Calculated properties

- KGaBr₆ [P1], -3% strain applied along the [001] axis: DFT (r2SCAN) largest K–ligand distance in the first coordination shell 3.973 angstrom
- InGeTe₃ [P2₁/m]: PET-OMat-S (machine-learned potential) B0 22 GPa
- La3Pt7Pd2 [R-3m]: optB88-vdW DOS within ~0.4 eV of EF 0.627 states/eV per atom
- RuRhCo [P3m1]: DFT-PBEsol ΔHf 0.06 eV atom⁻¹
- Hg₆Cu [R-3m]: r2SCAN+SOC ΔHf 0.09 eV atom⁻¹
- AgCdAlTe₃ [Cm], +1.6% (001) biaxial strain, out-of-plane dimension fixed: DFT-PBEsol energy difference ΔE with respect to the unstrained lattice 4.720 meV/atom, average in-plane stress (tensile positive) 1.528 GPa
- rutile-type NiF₂: AM05 magnetic moment per atom 0.00 Bohr magnetons per atom
- HfNb3O8 [R-3m], +2% biaxial strain in the (0001) plane: optB86b-vdW DOS within ~0.4 eV of EF 0.643 states/eV per atom